First-principles data

Q: What does DFT-PBEsol give for Sc2HfZr3Al6 (space group Imm2) (Imm2 ordered phase, 67% dissimilar pairs) (remark: doubtful: it relaxed to a cell whose proportions differ from the given one's by over 8%)?
A: The average DOS within approximately ±0.4 eV of the Fermi level is 0.759 states/eV per atom and the relative energy vs. the Imm2 ordering with 33% heteroatomic pairs is -5.447 meV/atom.

Q: What does DFT-r2SCAN give for Sn3Ge2Si7 (space group Cm) (+2.4% [001] uniaxial strain)?
A: The average DOS within approximately ±0.4 eV of the Fermi level is 0.099 states/eV per atom, the E_strain is 4.052 meV/atom and the uniaxial stress σ (positive in tension) is 2.253 GPa.

Q: What does rev-vdW-DF2 give for Zr3S2Se2Te2 (space group P3m1) (P3m1 ordered phase, 18% dissimilar pairs)?
A: The average DOS within approximately ±0.4 eV of the Fermi level is 0.553 states/eV per atom.

Q: What does DFT-PBEsol give for Ta2Ni3PdAu2 (space group Ibam) (Ibam order with 25% unlike pairs)?
A: The average DOS within approximately ±0.4 eV of the Fermi level is 0.698 states/eV per atom and the total-energy difference E − E(ordered C222) is -28.66 meV/atom.

Q: What does optB88-vdW give for Hf3ZrIn2C2 (space group P-3m1)?
A: The average DOS within approximately ±0.4 eV of the Fermi level is 0.310 states/eV per atom.

Q: What does HSE12s give for Ti5Co2 (space group C2/c) (+1% [010] uniaxial strain) (remark: doubtful: the average over energy may be far from the value at the Fermi level itself, and can even change the other way)?
A: The average DOS within approximately ±0.4 eV of the Fermi level is 0.465 states/eV per atom.

Q: What does PBEsol+SOC give for Mg2GdLi (space group I4/mmm) (at the lattice parameters of Mg2GdAg)?
A: The average DOS within approximately ±0.4 eV of the Fermi level is 1.024 states/eV per atom, the highest spin moment of any atom is 6.939 μ_B and the largest absolute orbital contribution to an atom's magnetic moment is 0.063 μ_B.

Task: estimate the DFT-PBEsol result for MnPd4 (space group P-1) (+1% [010] uniaxial strain).
Answer: average DOS within approximately ±0.4 eV of the Fermi level 1.088 states/eV per atom, highest spin moment of any atom 3.815 μ_B, E_strain 0.765 meV/atom and uniaxial stress σ (positive in tension) 1.733 GPa

Q: What does r2SCAN+D3(BJ) give for HfZr3STe7 (space group P3m1) ((0001) biaxial strain, ε = +0.8%)?
A: The average DOS within approximately ±0.4 eV of the Fermi level is 0.241 states/eV per atom, the E_strain is 1.115 meV/atom and the mean in-plane normal stress in the tension-positive convention is 0.792 GPa.

Q: What does DFT-PBEsol give for Ti4NbW3Cu4 (space group P-1) (under 5 GPa pressure)?
A: The average DOS within approximately ±0.4 eV of the Fermi level is 0.647 states/eV per atom.

Q: What does DFT-HSE06 give for NbMo3SSe7 (space group P3m1)?
A: The average DOS within approximately ±0.4 eV of the Fermi level is 0.169 states/eV per atom.

Task: estimate the vdW-DF result for Cr3WB4 (space group Pc).
Answer: average DOS within approximately ±0.4 eV of the Fermi level 0.583 states/eV per atom

Q: What does DFT-PBEsol give for Sc6As3Sb2Bi (space group C2/m)?
A: The average DOS within approximately ±0.4 eV of the Fermi level is 0.250 states/eV per atom.

Q: What does v2-sregTM give for Pd5AuCu8 (space group Amm2) (at 10 GPa)?
A: The average DOS within approximately ±0.4 eV of the Fermi level is 0.396 states/eV per atom.

Q: What does DFT-PBEsol give for ScHf2Ru9 (space group R-3m)?
A: The average DOS within approximately ±0.4 eV of the Fermi level is 1.178 states/eV per atom.

Task: estimate the TM result for NiPdPb2O8 (space group Imm2) (remark: doubtful: the average over energy may be far from the value at the Fermi level itself, and can even change the other way).
Answer: average DOS within approximately ±0.4 eV of the Fermi level 0.388 states/eV per atom

Q: What does DFT-r2SCAN give for IrCoCu2Al6 (space group P-3m1) (P-3m1 order with 33% unlike pairs)?
A: The average DOS within approximately ±0.4 eV of the Fermi level is 0.262 states/eV per atom and the total-energy difference E − E(ordered P3m1) is 0.238 meV/atom.

Task: estimate the DFT-PBEsol result for Hf2S2TeSe (space group Imm2) (on the lattice of Re2S2TeSe).
Answer: average DOS within approximately ±0.4 eV of the Fermi level 0.264 states/eV per atom

Q: What does DFT-PBEsol give for Pt3Tl7 (space group Im-3m) (at the lattice parameters of Pt3In7) (remark: doubtful)?
A: The average DOS within approximately ±0.4 eV of the Fermi level is 0.286 states/eV per atom.

Q: What does rev-vdW-DF2 give for Sn4S5Se2Te (space group P3m1) (-2.25% [11-20] uniaxial strain)?
A: The average DOS within approximately ±0.4 eV of the Fermi level is 0.194 states/eV per atom, the E_strain is 3.286 meV/atom and the uniaxial stress σ (positive in tension) is -1.906 GPa.

Task: estimate the DFT-HSE06 result for W6CoPtNi4 (space group Amm2).
Answer: average DOS within approximately ±0.4 eV of the Fermi level 0.514 states/eV per atom

Task: estimate the v2-sregTM result for ZrNb2ReS8 (space group P3m1) (+4.5% shear, axes [1-100] and [11-20]).
Answer: average DOS within approximately ±0.4 eV of the Fermi level 0.556 states/eV per atom

Q: What does TM give for Sc3P2Bi (space group P63/mmc) (-4.5% uniaxial strain along [0001]) (remark: doubtful: the average over energy may be far from the value at the Fermi level itself, and can even change the other way)?
A: The average DOS within approximately ±0.4 eV of the Fermi level is 0.363 states/eV per atom.

Task: estimate the DFT-r2SCAN result for Nb6Ti7 (space group R-3m).
Answer: average DOS within approximately ±0.4 eV of the Fermi level 1.459 states/eV per atom

Task: estimate the DFT-PBEsol result for VCrGaC (space group P-3m1).
Answer: average DOS within approximately ±0.4 eV of the Fermi level 0.699 states/eV per atom and total-energy difference E − E(ordered P63mc) -2.092 meV/atom

Task: estimate the DFT-r2SCAN result for SrCaPt6Al4 (space group P6/mmm) (remark: doubtful).
Answer: average DOS within approximately ±0.4 eV of the Fermi level 0.253 states/eV per atom

Q: What does DFT-PBEsol give for Ag2ZnGeSe2Te2 (space group P1)?
A: The average DOS within approximately ±0.4 eV of the Fermi level is 0.384 states/eV per atom.

Q: What does DFT-r2SCAN give for Ge3Si4C5 (space group P3m1)?
A: The average DOS within approximately ±0.4 eV of the Fermi level is 0.159 states/eV per atom.

Task: estimate the DFT-PBEsol result for MgMnCoPt (space group P42/mmc).
Answer: average DOS within approximately ±0.4 eV of the Fermi level 0.907 states/eV per atom, spin polarization ratio near the Fermi energy 13.91 %, highest spin moment of any atom 3.141 μ_B and total-energy difference E − E(ordered F-43m) 24.84 meV/atom

Task: estimate the DFT-r2SCAN result for Zr8SiC3 (space group R-3m).
Answer: average DOS within approximately ±0.4 eV of the Fermi level 0.501 states/eV per atom

Task: estimate the HSE03 result for Pd2Ni (space group I4/mmm) (ISPIN = 1).
Answer: average DOS within approximately ±0.4 eV of the Fermi level 1.270 states/eV per atom

Task: estimate the OFR2 result for Nb2CoIrPt8 (space group P-4m2) (remark: doubtful).
Answer: average DOS within approximately ±0.4 eV of the Fermi level 0.642 states/eV per atom and spin polarization ratio near the Fermi energy -14.77 %